magnesium orthotitanate (space group P4122), As_Mg (6-fold site), 1 in every 8 substituted by N12 (remark: doubtful) -> computed widest band gap in the vicinity of the Fermi level 1.436 eV
Hf4CoBi2 (space group C2/c), Ir_Co, 1 in every 4 substituted by SG4 -> D(E) averaged from about 0.4 eV below to about 0.4 eV above EF 0.761 states/eV per atom
rock-salt yttrium nitride (space group Fm-3m), Ir_Y, 1 in every 16 substituted by DFT-r2SCAN -> substitutional energy 5.85 eV
Ti3MoCu2 (space group P4/mmm), (110) slab, 8.9 Å thick layer by DFT-HSE06 (remark: doubtful: it includes the strain energy of another functional's geometry) -> E_surf 2.08 J/m^2
Ag2Cu7Al3 (space group Imm2), (010) slab, 5.5 Å thick layer by DFT-PBEsol -> WF 4.48 eV
Pb2STe (space group R3m), (11-20) slab, 6.4 Å thick layer by DFT-HSE06 -> computed minimum direct energy gap 1.824 eV
hexagonal gallium(II) sulfide, Zr_Ga, 1 in every 16 substituted by r²SCAN+D3(BJ) -> net μ_spin per cell 1 μB, max. atomic spin moment ms 0.398 μB
Cd5ZnSe4Te2 (space group Cm), neutral Cd vacancy (site 4 of 5), 36-atom cell by DFT-r2SCAN -> avg. 1NN radial relaxation around the defect (+ outward, − inward) -0.140 Å, largest displacement of a host atom 0.178 Å
α-germanium selenide (space group Pnma), Cd_Ge, 1 in every 16 substituted by DFT (LDA) (remark: doubtful: it includes the strain energy of another functional's geometry) -> substitutional energy 0.03 eV
Ca3Pd2Au (space group Cmmm) by DFT-PBEsol -> D(E) averaged from about 0.4 eV below to about 0.4 eV above EF 0.363 states/eV per atom
Zr2Co (space group I4/mcm) by MACE-MPA-0 (machine-learned potential) -> C44 21.57 GPa, Poisson's ratio (Hill) 0.408
Nb5Ru6Pd (space group Immm) by DFT (LDA) (remark: doubtful: it includes the strain energy of another functional's geometry) -> formation energy from the elements -0.19 eV atom⁻¹